First-principles data

CsKTe in R-3m
functional: r2SCAN
effective mass of electrons: 0.33 m0

Li2TiF6 in P-31m
functional: WC
remark: doubtful
effective mass of electrons: 8.74 m0

KInS$_2$ in I-4m2, No. 119
functional: LMBJ
effective mass of electrons: 0.38 m0

Ge$_2$As$_2$O in Cmc2$_1$, No. 36
functional: LDA
effective mass of electrons: 0.26 m0

BaCaAg$_2$Te$_2$F$_2$ in P4mm, No. 99
functional: PBEsol
effective mass of electrons: 0.22 m0

RbZnInBr$_6$ in P312, No. 149
functional: optPBE-vdW
effective mass of electrons: 0.52 m0

Lu$_4$N$_2$Te$_2$Se in C2/m, No. 12
functional: vdW-DF-C09
effective mass of electrons: 0.45 m0

LiNbO3-type MgTiO$_3$ in R3c, No. 161
functional: r2SCAN
remark: doubtful
effective mass of electrons: 1.92 m0

Au$_2$HgGeS$_2$Se$_2$ in C2, No. 5
functional: PBEsol
effective mass of electrons: 0.29 m0

NiYScSiO$_6$ in R3, No. 146
functional: PBEsol
remark: doubtful
effective mass of electrons: 8.66 m0

Be$_2$Mg$_2$OTe$_3$ in P-4m2, No. 115
functional: PBEsol
effective mass of electrons: 0.31 m0

Mg4SSeTe2 in Amm2
functional: LDA
effective mass of electrons: 0.23 m0

Cd$_5$S$_3$Te$_2$ in I-4m2, No. 119
functional: rev-vdW-DF2
effective mass of electrons: 0.05 m0

Fr$_2$CuAgS$_3$O in Cm, No. 8
functional: PBEsol
effective mass of electrons: 0.87 m0

SbFeO$_3$ in Pm, No. 6
functional: r2SCAN
remark: not the ground state; doubtful
effective mass of electrons: 2.61 m0

ScBN$_2$ in R3m, No. 160
functional: LAK
remark: doubtful
effective mass of electrons: 1.51 m0

YGaF6 in R-3
functional: LDA
effective mass of electrons: 0.57 m0

Sr$_3$Sc$_2$O$_6$ in I4/mmm, No. 139
functional: PBEsol
effective mass of electrons: 1.31 m0

Li2ScO2F in P-3m1
functional: r2SCAN
effective mass of electrons: 1.32 m0

MgAs$_4$O$_8$ in P-1, No. 2
functional: PBEsol
effective mass of electrons: 1.09 m0

Sr2Sc2O5 in C2/m
functional: PBEsol
effective mass of electrons: 0.89 m0

Fr$_2$Ag$_3$Au$_3$S$_4$ in P-1, No. 2
functional: r2SCAN
effective mass of electrons: 0.40 m0

CdIn2SiO6 in R3
functional: rVV10
effective mass of electrons: 0.20 m0

MgHg$_2$ZnS$_4$ in R3m, No. 160
functional: PBEsol
effective mass of electrons: 0.08 m0